[r2SCAN] rhodium(III) sulfide (R-3c): net magnetic moment = 0.00 μB per atom
[r2SCAN] AlSi₂Y₂ (P4/mbm): net magnetic moment = 0.00 μB per atom
[r2SCAN+rVV10] 2H-CuAlO2 (P63/mmc): net magnetic moment = 0.00 μB per atom
[r2SCAN+rVV10] Ga₂InSe₃ (Cm): net magnetic moment = 0.00 μB per atom
[r2SCAN+rVV10] As₂TeY₃ (P-3m1): net magnetic moment = 0.00 μB per atom
[r2SCAN+rVV10] CdSiAs2 (P-4m2): net magnetic moment = 0.00 μB per atom
[r2SCAN] K₄LiNb₃O₁₀ (P6₃mc): net magnetic moment = 0.00 μB per atom
[vdW-DF-cx] K2PtCl6-type thallium zirconium chloride: net magnetic moment = 0.00 μB per atom
[r2SCAN+rVV10] Mg2BiI (P-3m1): net magnetic moment = 0.00 μB per atom
[rev-vdW-DF2] lead fluoroiodide (P4/nmm): net magnetic moment = 0.00 μB per atom
[r2SCAN] barium hydride iodide (P4/nmm): net magnetic moment = 0.00 μB per atom
[r2SCAN+rVV10] Rb2ZnO2 (I4/mmm): net magnetic moment = 0.00 μB per atom